compound & space group & system & functional & remark & result \\
\hline
NbSSe & - & 2D form, -1.5% equibiaxial in-plane strain & GFN1-xTB (tight binding) & - & DOS within ~0.2 eV of EF 1.505 states/eV per atom; strain-induced change in total energy 2.803 meV/atom; avg. in-plane σ2D (tension > 0) -1.087 N/m \\
α-tantalum metal & - & - & LDA & - & DOS within ~0.2 eV of EF 1.275 states/eV per atom; average electron speed at the Fermi level 6.347 10⁵ m/s \\
SnGeO2S2 & Cmmm, #65 & external pressure of 4 GPa & PBE & doubtful & DOS within ~0.2 eV of EF 0.111 states/eV per atom \\
TaNbC & P3m1 & - & LDA & - & DOS within ~0.2 eV of EF 0.327 states/eV per atom \\
AuN2 & Fmmm, #69 & - & rev-vdW-DF2 & - & DOS within ~0.2 eV of EF 0.662 states/eV per atom; average electron speed at the Fermi level 3.782 10⁵ m/s \\
Ni2AsBr & P-6m2, #187 & - & PBEsol & - & DOS within ~0.2 eV of EF 0.691 states/eV per atom; average electron speed at the Fermi level 3.325 10⁵ m/s \\
MnFeGaAs & P2_1, #4 & +0.75% (010) biaxial strain & PBE & - & DOS within ~0.2 eV of EF 0.625 states/eV per atom; spin polarisation in the vicinity of the Fermi level -58.30 %; largest local magnetic moment (spin contribution) 1.901 μ_B \\
GeSiCSn & P3m1, #156 & - & LDA & - & DOS within ~0.2 eV of EF 0.044 states/eV per atom \\
Fe3Co3Ga2C & P4mm, #99 & external pressure of 3 GPa & PBE & - & DOS within ~0.2 eV of EF 0.668 states/eV per atom; spin polarisation in the vicinity of the Fermi level -64.54 %; largest local magnetic moment (spin contribution) 2.274 μ_B \\
MoHfO4 & Cmmm & at 8 GPa & r2SCAN & - & DOS within ~0.2 eV of EF 0.228 states/eV per atom; spin polarisation in the vicinity of the Fermi level 100 %; largest local magnetic moment (spin contribution) 1.102 μ_B \\
Fe4Co3Ni & I4/mmm, #139 & +2.4% (100) biaxial strain & rVV10 & - & DOS within ~0.2 eV of EF 1.095 states/eV per atom; spin polarisation in the vicinity of the Fermi level -72.31 %; largest local magnetic moment (spin contribution) 2.765 μ_B \\
Li2CdSn & Fm-3m & - & LDA & - & DOS within ~0.2 eV of EF 0.330 states/eV per atom \\